Within HSE06+SOC, tetragonal Nb2Co2GaBi in I-42d, No. 122 is found to have an intrinsic carrier concentration at 600 K of 8.1e+14 cm^-3 and an intrinsic carrier concentration at 900 K of 1.4e+17 cm^-3.
Ga2SnSe4 in Cccm was studied in r2SCAN+SOC, where its intrinsic carrier concentration at 900 K equals 6e+15 cm^-3.
Within r2SCAN+SOC, MoP2 in Cmc21 (remark: The undoped crystal's own electrons and holes change the coefficient by 10 μV/K or more up to 10²¹ per cm³ at 300 K, up to 10²¹ at 600 K and up to 10²¹ at 900 K, and the second set's often at heavier doping and lower temperature too. Those values, of which some even have their sign reversed, hang on the overlap, and on giving electrons and holes the same relaxation time. r2SCAN can close a real gap. HSE06 gives these bands no gap) is found to have an intrinsic carrier concentration at 300 K of 1.2e+21 cm^-3, an intrinsic carrier concentration at 600 K of 1.2e+21 cm^-3 and an intrinsic carrier concentration at 900 K of 1.3e+21 cm^-3.
Cu2SnS3 in Cc was studied in r2SCAN+SOC (remark: The undoped crystal's own electrons and holes change the coefficient by 10 μV/K or more up to 10¹⁹ per cm³ at 300 K, up to 10²⁰ at 600 K and up to 10²⁰ at 900 K, and the second set's often at heavier doping and lower temperature too. Those values, of which some even have their sign reversed, hang on the gap, and on giving electrons and holes the same relaxation time. r2SCAN usually makes a gap too narrow. HSE06 gives these bands a gap of 0.57 eV), where its intrinsic carrier concentration at 300 K equals 3.6e+18 cm^-3, its intrinsic carrier concentration at 600 K equals 1.5e+19 cm^-3 and its intrinsic carrier concentration at 900 K equals 4.3e+19 cm^-3.
hexagonal Sr5P3F in P63/mcm, No. 193 was studied in HSE06+SOC, where its intrinsic carrier concentration at 900 K equals 6.1e+15 cm^-3.
monoclinic Ge4Te3S in P2/c, No. 13 was studied in r2SCAN+SOC (remark: The undoped crystal's own electrons and holes change the coefficient by 10 μV/K or more up to 10¹⁸ per cm³ at 600 K and up to 10¹⁹ at 900 K, and the second set's often at heavier doping and lower temperature too. Those values hang on the gap, and on giving electrons and holes the same relaxation time. r2SCAN usually makes a gap too narrow. HSE06 gives these bands a gap of 0.65 eV), where its intrinsic carrier concentration at 300 K equals 3.4e+15 cm^-3, its intrinsic carrier concentration at 600 K equals 7.5e+17 cm^-3 and its intrinsic carrier concentration at 900 K equals 8e+18 cm^-3.
Within HSE06+SOC, orthorhombic SrCuScS3 in Cmcm, No. 63 is found to have an intrinsic carrier concentration at 900 K of 6.7e+14 cm^-3.
Within r2SCAN+SOC, trigonal Ge3TeSe2 in P3m1, No. 156 (remark: The undoped crystal's own electrons and holes change the coefficient by 10 μV/K or more up to 10¹⁸ per cm³ at 600 K and up to 10¹⁹ at 900 K, and the second set's often at heavier doping and lower temperature too. Those values, of which some even have their sign reversed, hang on the gap, and on giving electrons and holes the same relaxation time. r2SCAN usually makes a gap too narrow. HSE06 gives these bands a gap of 0.55 eV) is found to have an intrinsic carrier concentration at 300 K of 3.7e+15 cm^-3, an intrinsic carrier concentration at 600 K of 7.4e+17 cm^-3 and an intrinsic carrier concentration at 900 K of 6e+18 cm^-3.
monoclinic InSbSe4 in P2/m, No. 10 was studied in HSE06+SOC, where its intrinsic carrier concentration at 300 K equals 2.3e+18 cm^-3, its intrinsic carrier concentration at 600 K equals 1.9e+19 cm^-3 and its intrinsic carrier concentration at 900 K equals 5.6e+19 cm^-3.
Within r2SCAN+SOC, hexagonal LiTbGe in P-62m, No. 189 (remark: The undoped crystal's own electrons and holes change the coefficient by 10 μV/K or more up to 10²⁰ per cm³ at 300 K, up to 10²⁰ at 600 K and up to 10²¹ at 900 K, and the second set's often at heavier doping and lower temperature too. Those values, of which some even have their sign reversed, hang on the overlap, and on giving electrons and holes the same relaxation time. r2SCAN can close a real gap. In the DFT code and without spin-orbit coupling, HSE06 gives these bands no gap) is found to have an intrinsic carrier concentration at 300 K of 3.2e+19 cm^-3, an intrinsic carrier concentration at 600 K of 6.9e+19 cm^-3 and an intrinsic carrier concentration at 900 K of 1.3e+20 cm^-3.
Within r2SCAN+SOC, hexagonal sodium phosphide in P63/mmc, No. 194 (remark: The undoped crystal's own electrons and holes change the coefficient by 10 μV/K or more up to 10¹⁸ per cm³ at 900 K, and the second set's often at heavier doping and lower temperature too. Those values hang on the gap, and on giving electrons and holes the same relaxation time. r2SCAN usually makes a gap too narrow. HSE06 gives these bands a gap of 1.08 eV) is found to have an intrinsic carrier concentration at 600 K of 4.1e+15 cm^-3 and an intrinsic carrier concentration at 900 K of 1.9e+17 cm^-3.
Within r2SCAN+SOC, tetragonal Hg4Te3S in P-4m2, No. 115 (remark: The undoped crystal's own electrons and holes change the coefficient by 10 μV/K or more up to 10¹⁹ per cm³ at 300 K, up to 10²⁰ at 600 K and up to 10²⁰ at 900 K, and the second set's often at heavier doping and lower temperature too. Those values, of which some even have their sign reversed, hang on the gap, and on giving electrons and holes the same relaxation time. r2SCAN usually makes a gap too narrow. HSE06 gives these bands a gap of 0.02 eV) is found to have an intrinsic carrier concentration at 300 K of 2.3e+18 cm^-3, an intrinsic carrier concentration at 600 K of 8.6e+18 cm^-3 and an intrinsic carrier concentration at 900 K of 1.8e+19 cm^-3.
Within r2SCAN+SOC, FeB-type hafnium monosilicide in Pnma, No. 62 (remark: The undoped crystal's own electrons and holes change the coefficient by 10 μV/K or more up to 10²¹ per cm³ at 300 K, up to 10²¹ at 600 K and up to 10²¹ at 900 K, and the second set's often at heavier doping and lower temperature too. Those values, of which some even have their sign reversed, hang on the overlap, and on giving electrons and holes the same relaxation time. HSE06 gives these bands no gap) is found to have an intrinsic carrier concentration at 300 K of 5.3e+20 cm^-3, an intrinsic carrier concentration at 600 K of 6.2e+20 cm^-3 and an intrinsic carrier concentration at 900 K of 7.8e+20 cm^-3.
Within HSE06+SOC, orthorhombic bismuth oxysulfide in Pnnm, No. 58 is found to have an intrinsic carrier concentration at 900 K of 3.4e+16 cm^-3.
Within HSE06+SOC, MgAgSb in F-43m is found to have an intrinsic carrier concentration at 300 K of 6.1e+20 cm^-3, an intrinsic carrier concentration at 600 K of 6.3e+20 cm^-3 and an intrinsic carrier concentration at 900 K of 6.6e+20 cm^-3.
Within r2SCAN+SOC, hexagonal hafnium disulfide in P63/mmc, No. 194 (remark: The undoped crystal's own electrons and holes change the coefficient by 10 μV/K or more up to 10¹⁸ per cm³ at 900 K, and the second set's often at heavier doping and lower temperature too. Those values hang on the gap, and on giving electrons and holes the same relaxation time. r2SCAN usually makes a gap too narrow. HSE06 gives these bands a gap of 1.82 eV) is found to have an intrinsic carrier concentration at 900 K of 6.6e+16 cm^-3.
Within r2SCAN+SOC, tetragonal Sr2AgCuO4 in P4/mmm, No. 123 (remark: The undoped crystal's own electrons and holes change the coefficient by 10 μV/K or more up to 10²¹ per cm³ at 300 K, up to 10²¹ at 600 K and up to 10²¹ at 900 K, and the second set's often at heavier doping and lower temperature too. Those values hang on the overlap, and on giving electrons and holes the same relaxation time. r2SCAN can close a real gap. HSE06 gives these bands no gap) is found to have an intrinsic carrier concentration at 300 K of 1.4e+21 cm^-3, an intrinsic carrier concentration at 600 K of 1.5e+21 cm^-3 and an intrinsic carrier concentration at 900 K of 1.5e+21 cm^-3.
hexagonal SrGaAsO in P63mc, No. 186 was studied in r2SCAN+SOC, where its intrinsic carrier concentration at 900 K equals 8.6e+14 cm^-3.
orthorhombic Cu2GeO3 in Imm2, No. 44 was studied in r2SCAN+SOC (remark: The undoped crystal's own electrons and holes change the coefficient by 10 μV/K or more up to 10²⁰ per cm³ at 300 K, up to 10²¹ at 600 K and up to 10²¹ at 900 K, and the second set's often at heavier doping and lower temperature too. Those values, of which some even have their sign reversed, hang on the gap, and on giving electrons and holes the same relaxation time. r2SCAN can close a real gap. HSE06 gives these bands a gap of 1.30 eV), where its intrinsic carrier concentration at 300 K equals 1.8e+19 cm^-3, its intrinsic carrier concentration at 600 K equals 5.9e+19 cm^-3 and its intrinsic carrier concentration at 900 K equals 1.3e+20 cm^-3.
rhombohedral ScInS2 in R-3m, No. 166 was studied in r2SCAN+SOC (remark: The undoped crystal's own electrons and holes change the coefficient by 10 μV/K or more up to 10¹⁸ per cm³ at 600 K and up to 10¹⁹ at 900 K, and the second set's often at heavier doping and lower temperature too. Those values hang on the gap, and on giving electrons and holes the same relaxation time. r2SCAN usually makes a gap too narrow. HSE06 gives these bands a gap of 0.82 eV), where its intrinsic carrier concentration at 300 K equals 1.6e+14 cm^-3, its intrinsic carrier concentration at 600 K equals 1.7e+17 cm^-3 and its intrinsic carrier concentration at 900 K equals 2.3e+18 cm^-3.
Within r2SCAN+SOC, cubic Y3InC in Pm-3m, No. 221 (remark: The undoped crystal's own electrons and holes change the coefficient by 10 μV/K or more up to 10²⁰ per cm³ at 300 K, up to 10²⁰ at 600 K and up to 10²¹ at 900 K, and the second set's often at heavier doping and lower temperature too. Those values, of which some even have their sign reversed, hang on the overlap, and on giving electrons and holes the same relaxation time. r2SCAN can close a real gap. HSE06 gives these bands no gap) is found to have an intrinsic carrier concentration at 300 K of 6.5e+19 cm^-3, an intrinsic carrier concentration at 600 K of 1.2e+20 cm^-3 and an intrinsic carrier concentration at 900 K of 2.2e+20 cm^-3.
cubic copper nitride in Pm-3m, No. 221 was studied in r2SCAN+SOC (remark: The undoped crystal's own electrons and holes change the coefficient by 10 μV/K or more up to 10¹⁸ per cm³ at 300 K, up to 10²⁰ at 600 K and up to 10²⁰ at 900 K, and the second set's often at heavier doping and lower temperature too. Those values, of which some even have their sign reversed, hang on the gap, and on giving electrons and holes the same relaxation time. r2SCAN usually makes a gap too narrow. HSE06 gives these bands a gap of 0.76 eV), where its intrinsic carrier concentration at 300 K equals 5.2e+17 cm^-3, its intrinsic carrier concentration at 600 K equals 1.1e+19 cm^-3 and its intrinsic carrier concentration at 900 K equals 4.2e+19 cm^-3.
orthorhombic YbIn2Se4 in Cccm, No. 66 was studied in r2SCAN+SOC (remark: The undoped crystal's own electrons and holes change the coefficient by 10 μV/K or more up to 10²¹ per cm³ at 300 K, up to 10²¹ at 600 K and up to 10²¹ at 900 K, and the second set's often at heavier doping and lower temperature too. Those values, of which some even have their sign reversed, hang on the overlap, and on giving electrons and holes the same relaxation time. r2SCAN can close a real gap. HSE06 gives these bands a gap of 0.88 eV; The holes are so heavy that they may hop rather than move in bands, which the calculation assumes), where its intrinsic carrier concentration at 300 K equals 5.5e+20 cm^-3, its intrinsic carrier concentration at 600 K equals 1.2e+21 cm^-3 and its intrinsic carrier concentration at 900 K equals 1.8e+21 cm^-3.
Cu2ZnGeSe2S2 in Fmm2 was studied in HSE06+SOC, where its intrinsic carrier concentration at 600 K equals 3.3e+14 cm^-3 and its intrinsic carrier concentration at 900 K equals 3.3e+16 cm^-3.
tetragonal Ca3BN3 in P4/mmm, No. 123 was studied in HSE06+SOC, where its intrinsic carrier concentration at 900 K equals 2.4e+16 cm^-3.
Within HSE06+SOC, monoclinic SnP4 in P21/c, No. 14 is found to have an intrinsic carrier concentration at 300 K of 1.1e+20 cm^-3, an intrinsic carrier concentration at 600 K of 1.7e+20 cm^-3 and an intrinsic carrier concentration at 900 K of 2.5e+20 cm^-3.
monoclinic AgMgInSe3 in Cm, No. 8 was studied in r2SCAN+SOC (remark: The undoped crystal's own electrons and holes change the coefficient by 10 μV/K or more up to 10¹⁸ per cm³ at 600 K and up to 10¹⁹ at 900 K, and the second set's often at heavier doping and lower temperature too. Those values hang on the gap, and on giving electrons and holes the same relaxation time. r2SCAN usually makes a gap too narrow. HSE06 gives these bands a gap of 1.21 eV), where its intrinsic carrier concentration at 600 K equals 3.7e+16 cm^-3 and its intrinsic carrier concentration at 900 K equals 6.4e+17 cm^-3.
tetragonal BaCa2BiAs in P4mm, No. 99 was studied in HSE06+SOC, where its intrinsic carrier concentration at 900 K equals 9.6e+15 cm^-3.
tetragonal CuInGeSe4 in I-4, No. 82 was studied in HSE06+SOC, where its intrinsic carrier concentration at 900 K equals 1.3e+15 cm^-3.
triclinic KC6O3NH2Cl2 in P-1, No. 2 was studied in r2SCAN+SOC, where its intrinsic carrier concentration at 900 K equals 9e+16 cm^-3.
Within r2SCAN+SOC, chalcopyrite GaAlAs2 is found to have an intrinsic carrier concentration at 900 K of 2.7e+15 cm^-3.
tetragonal Be2SnSiP4 in I-4, No. 82 was studied in HSE06+SOC, where its intrinsic carrier concentration at 900 K equals 2.3e+15 cm^-3.